DFT results

Q: What does HSE06@PBE give for ordered In₀.₅Al₁.₅BN₃ (space group P3m1, trigonal)?
A: The computed band gap E_g is 2.12 eV.

Q: What does HSE06@PBE give for In6Ga2Se5S3 (space group Pm) (-0.8% biaxial strain in the (001) plane)?
A: The computed band gap E_g is 1.40 eV.

Q: What does r²SCAN give for CdSnCuO₃ (space group Pmm2, orthorhombic)?
A: The computed band gap E_g is 0.00 eV.

Task: estimate the r²SCAN result for ScPb₂TaO₆ (space group Amm2, orthorhombic) (+2.4% (010) biaxial strain).
Answer: computed band gap E_g 3.36 eV